Calculated properties

InGaZnO4 in the amorphous state, Zn atom (neighbours O at 1.94, 1.94, 1.95 and 1.98 Å; nearest metal Zn at 3.03 Å; 2.07 Å from the defect) at an O vacancy (charge +2; the missing O was bonded to 1 In, 1 Ga and 1 Zn; nearest metals In at 1.7 Å, Zn at 2.1 Å, Zn at 3.0 Å, Ga at 3.1 Å and Ga at 3.4 Å) by r2SCAN ΔSCF (remark: not checked against measurements; a learned potential made the glass; includes a lasting rearrangement of the glass; without the cell's charged background, about 0.2 eV higher per unit of positive charge) -> Zn 2p core-level shift (CLS) from the mean Zn binding energy in the pristine film -0.75 eV
SiOCH model surface of methylated a-SiO2 (2.8 Si-CH3/nm², 1.4 OH/nm²), reaction O-H* + MoO2Cl2 → O-MoO2Cl* + HCl at a full inhibitor layer of butylphosphonic acid (bound by BuPO3H2 + OH* → PC4H10O3* + H2O; 0.7 per nm²), surface cell area 1.45 nm², p = 10 Pa by transition-state theory on r2SCAN+rVV10 (remark: not checked against measurements; an unconfirmed saddle; one patch of a glass that a learned potential made; the separated products may be too high; the slab may have a lower form; with estimated vibrations) -> log10 of net reaction events per site per second at 250 °C, disregarding competing reactions -7.3, log10 of net reaction events per site per second at 400 °C, disregarding competing reactions -5.8, log10 of net reaction events per site per second at 550 °C, disregarding competing reactions -4.7